First-principles data

Within DFT (r2SCAN), the (011) surface of InVO4 [Cmcm] is found to have a surface energy of 0.72 J/m^2.
Within DFT (r2SCAN), a (1 1 0)-oriented surface of SrLaZnRuO6 [F-43m] (remark: may be polar) is found to have a surface energy of 2.48 J/m^2.
The (10-11) surface of Mg2GeO4 [P-3m1] was studied in DFT (r2SCAN), where its surface energy equals 1.42 J/m^2.
The (102) surface of Ga4GeSb2Se [I-4] was studied in DFT (r2SCAN), where its surface energy equals 0.59 J/m^2.
Within DFT (r2SCAN), a (0 0 1)-oriented surface of HfTi3N [Pm] is found to have a surface energy of 2.35 J/m^2.
Within DFT (r2SCAN), the (11-3) surface of K2Mg2O3 [P21/c] is found to have a surface energy of 0.76 J/m^2.
Within DFT-PBEsol, a (1 1 0)-oriented surface of α-molybdenum monoboride is found to have a surface energy of 3.08 J/m^2.
When Co (Fm-3m) is measured, the mean surface energy is 2.282 J/m² (high temperature, near melting point). A (2 1 1)-oriented surface of face-centered cubic cobalt was studied in DFT (r2SCAN), where its surface energy equals 2.69 J/m^2.
A (0 1 2)-oriented surface of germanium ditelluride (GeTe2) [P21/c] was studied in r2SCAN+rVV10, where its surface energy equals 0.21 J/m^2.
A (2 2 1)-oriented surface of Ir3Cu [Pm-3m] was studied in DFT (r2SCAN), where its surface energy equals 2.20 J/m^2.
Within DFT (r2SCAN), a (2 1 0)-oriented surface of ScNiCu [Pnma] (spin-paired calculation) is found to have a surface energy of 1.53 J/m^2.
Within DFT (r2SCAN), a (1 1 1)-oriented surface of CaSc4Au5 [P4/mmm] is found to have a surface energy of 1.16 J/m^2.
Within DFT-PBEsol, a (1 1 0)-oriented surface of Heusler MgNi2Sb (spin-paired calculation) is found to have a surface energy of 0.94 J/m^2.
A (2 1 0)-oriented surface of ordered Ga0.75Al0.25Bi [P-43m] was studied in DFT (r2SCAN), where its surface energy equals 0.53 J/m^2.
Within r2SCAN+U, the (101) surface of Sr2NiMoO6 [I4/m] is found to have a surface energy of 1.19 J/m^2.
Within DFT (r2SCAN), a (1 1 1)-oriented surface of AuCu3-type YbTl3 is found to have a surface energy of 0.52 J/m^2.